r2SCAN predicts that BeHgZr (space group #63) has a calculated energy gap of 0.00 eV.
r2SCAN gives Ag₃Au₁₂Ni (space group #123) a calculated energy gap of 0.00 eV.